DFT results

* MoBr2Cl2 [C2/m]: r2SCAN+SOC net spin moment 0.2 Bohr magnetons per atom